1. spinel Ga<sub>2</sub>CuO<sub>4</sub>: r2SCAN (remark: doubtful: the cell's symmetry or starting geometry may have kept it from a lower structure) enthalpy of formation -1.6 eV/atom; vs measured: formation enthalpy = -1228 kJ/mol (298 K)
2. orthorhombic Ag<sub>5</sub>Ir (Cmmm, no. 65): PBEsol enthalpy of formation 0.3 eV/atom
3. rhombohedral SnCoLa<sub>2</sub> (R3m, no. 160): vdW-DF enthalpy of formation -0.2 eV/atom
4. hexagonal GaZnIr (P-62m, no. 189): LDA (remark: doubtful: it includes the strain energy of another functional's geometry) enthalpy of formation -0.3 eV/atom